Calculated properties

Formula; Case; Method; Remark; CBM depth below vacuum [eV]
ordered ZnSe0.75Te0.25; atomically thin sheet; DFT-HSE06; doubtful; 3.1